Within HSE06, B on Si's site in alpha-quartz SiO2 (P3221) (remark: a lower state may be missing; not checked against measurements) is found to have a Franck-Condon shift d_FC for capture of an electron by a center of charge 0 of 2.59 eV, an avg. phonon energy (e⁻ capture at q = 0) of 70 meV, a HR factor S, lower limit (e⁻ capture, charge state 0) of 37.0, a classical electron capture barrier for charge state 0 of 1.04 eV and an emission peak energy for radiative electron capture in charge state 0 of 3.28 eV.
As on Si's site next to interstitial Si in diamond cubic Si (Fd-3m) (net spin 1 μB at charge +2 and 0 μB at charge +1, in a metastable form at charge +1) was studied in r2SCAN (remark: one charge is never the lowest (negative U); it has rearranged away from the named sites; the pair isn't bound at some charges; such values missed their lab check), where its Franck–Condon shift d_FC in charge state +2, from the geometry of charge state +1 equals 0.27 eV, its S_HR in charge state +2, from the geometry of charge state +1 equals 14, its effective phonon energy ħΩ in charge state +2, along the +2/+1 configuration coordinate equals 19 meV, its Franck–Condon shift d_FC in charge state +1, from the geometry of charge state +2 equals 0.18 eV, its S_HR in charge state +1, from the geometry of charge state +2 equals 13 and its effective phonon energy ħΩ in charge state +1, along the +2/+1 configuration coordinate equals 14 meV.
Within HISS, the complex formed by a vacancy on the indium sublattice and a silicon-for-gallium substitution in InGaZnO4 (#10) (with its cations ordered, on the In site with 6 O neighbours at a mean 2.19 Å, net spin 1 μB at charge +1 and 2 μB at charge 0, in a metastable form at charge +1 and 0) (remark: the same atoms are lower as another defect; may be a broken-symmetry spin state; one charge is never the lowest (negative U); from an extrapolated curve; such values missed their lab check) is found to have a Franck–Condon shift d_FC in charge state +1, from the geometry of charge state 0 of 0.96 eV and a S_HR in charge state +1, from the geometry of charge state 0 of 36.
A scandium-for-yttrium substitution in cubic Y2O3 (#206) (on the Y site with 6 O neighbours at a mean 2.28 Å, net spin 0 μB at charge 0 and 1 μB at charge -1) was studied in r2SCAN (remark: from an extrapolated curve; such values missed their lab check), where its Franck–Condon shift d_FC in charge state -1, from the geometry of charge state 0 equals 1.21 eV and its S_HR in charge state -1, from the geometry of charge state 0 equals 33.
Within HISS, the complex formed by a vacancy on the oxygen sublattice and a magnesium-for-aluminum substitution in α-Al2O3 (net spin 0 μB at charge +1 and 1 μB at charge 0) (remark: such values missed their lab check) is found to have a Franck–Condon shift d_FC in charge state +1, from the geometry of charge state 0 of 1.68 eV, a S_HR in charge state +1, from the geometry of charge state 0 of 26, an effective phonon energy ħΩ in charge state +1, along the +1/0 configuration coordinate of 57 meV, a Franck–Condon shift d_FC in charge state 0, from the geometry of charge state +1 of 1.66 eV, a S_HR in charge state 0, from the geometry of charge state +1 of 26 and an effective phonon energy ħΩ in charge state 0, along the +1/0 configuration coordinate of 57 meV.
The complex formed by hydrogen at an interstitial site and a vacancy on the gallium sublattice in zinc blende GaAs (#216) (net spin 1 μB at charge -1 and 0 μB at charge -2) was studied in HISS (remark: such values missed their lab check), where its Franck–Condon shift d_FC in charge state -1, from the geometry of charge state -2 equals 0.23 eV, its S_HR in charge state -1, from the geometry of charge state -2 equals 17, its effective phonon energy ħΩ in charge state -1, along the -1/-2 configuration coordinate equals 13 meV, its Franck–Condon shift d_FC in charge state -2, from the geometry of charge state -1 equals 0.38 eV, its S_HR in charge state -2, from the geometry of charge state -1 equals 26 and its effective phonon energy ħΩ in charge state -2, along the -1/-2 configuration coordinate equals 14 meV.
Within HISS, the complex formed by a vacancy on the oxygen sublattice and a vacancy on the oxygen sublattice in monoclinic HfO2 (on the O site with 4 Hf neighbours at a mean 2.20 Å and the O site with 4 Hf neighbours at a mean 2.20 Å, net spin 1 μB at charge -1 and 0 μB at charge -2) (remark: the spin is unsure; such values missed their lab check) is found to have a Franck–Condon shift d_FC in charge state -1, from the geometry of charge state -2 of 0.68 eV, a S_HR in charge state -1, from the geometry of charge state -2 of 17, an effective phonon energy ħΩ in charge state -1, along the -1/-2 configuration coordinate of 28 meV, a Franck–Condon shift d_FC in charge state -2, from the geometry of charge state -1 of 0.64 eV, a S_HR in charge state -2, from the geometry of charge state -1 of 16 and an effective phonon energy ħΩ in charge state -2, along the -1/-2 configuration coordinate of 28 meV.
Hydrogen at an interstitial site in BN (#216) (net spin 1 μB at charge 0 and 0 μB at charge -1, in a metastable form at charge -1) was studied in DD-r2SCAN (remark: such values missed their lab check), where its Franck–Condon shift d_FC in charge state 0, from the geometry of charge state -1 equals 1.20 eV, its S_HR in charge state 0, from the geometry of charge state -1 equals 9.6, its effective phonon energy ħΩ in charge state 0, along the 0/-1 configuration coordinate equals 120 meV, its Franck–Condon shift d_FC in charge state -1, from the geometry of charge state 0 equals 1.00 eV, its S_HR in charge state -1, from the geometry of charge state 0 equals 7.7 and its effective phonon energy ħΩ in charge state -1, along the 0/-1 configuration coordinate equals 127 meV.
Within DD-r2SCAN, substitutional silver in C (#227) (net spin 2 μB at charge -1 and 1 μB at charge -2) (remark: the spin is unsure; such values missed their lab check) is found to have a Franck–Condon shift d_FC in charge state -1, from the geometry of charge state -2 of 0.12 eV, a S_HR in charge state -1, from the geometry of charge state -2 of 3.2, an effective phonon energy ħΩ in charge state -1, along the -1/-2 configuration coordinate of 38 meV, a Franck–Condon shift d_FC in charge state -2, from the geometry of charge state -1 of 0.12 eV, a S_HR in charge state -2, from the geometry of charge state -1 of 3.0 and an effective phonon energy ħΩ in charge state -2, along the -1/-2 configuration coordinate of 40 meV.
A chromium-for-indium substitution in zinc blende InP (#216) (net spin 2 μB at charge +1 and 3 μB at charge 0) was studied in HSE06 (remark: may be a broken-symmetry spin state; such values missed their lab check), where its Franck–Condon shift d_FC in charge state +1, from the geometry of charge state 0 equals 0.18 eV, its S_HR in charge state +1, from the geometry of charge state 0 equals 11, its effective phonon energy ħΩ in charge state +1, along the +1/0 configuration coordinate equals 15 meV, its Franck–Condon shift d_FC in charge state 0, from the geometry of charge state +1 equals 0.20 eV, its S_HR in charge state 0, from the geometry of charge state +1 equals 12 and its effective phonon energy ħΩ in charge state 0, along the +1/0 configuration coordinate equals 16 meV.
Within HSE06, a nitrogen-for-sulfur substitution in cubic ZnS (net spin 1 μB at charge +2 and 0 μB at charge +1) (remark: it has rearranged away from the named sites; from an extrapolated curve; such values missed their lab check) is found to have a Franck–Condon shift d_FC in charge state +2, from the geometry of charge state +1 of 0.71 eV and a S_HR in charge state +2, from the geometry of charge state +1 of 47.
Within r2SCAN, a vacancy of Zn in ZnTe (F-43m) (net spin 0 μB at charge 0 and 1 μB at charge -1) (remark: the spin is unsure; one charge would lose its carrier to a band; from an extrapolated curve; such values missed their lab check) is found to have a Franck–Condon shift d_FC in charge state 0, from the geometry of charge state -1 of 0.59 eV.